DFT-PBEsol gives the band of the O-H stretch of weakly hydrogen-bonded OH bonded to Si (one mode per cell) at the reacting site before the step Hf-O-H* + SiMe3(NMe2) → Hf-O-SiMe3* + HNMe2 (earlier: HfCl4 binds at O-H and loses Cl as HCl, then H2O replaces the grafted group's Cl with OH, releasing HCl (three times)) on α-cristobalite SiO2(101) with a single-silanol density of 4.9 nm⁻² (supercell cross-section 1.6 nm²) (remark: not checked against measurements; rough, from few k-points) an IR band intensity per simulation cell (sum over both field directions parallel to the surface) of 520 km/mol.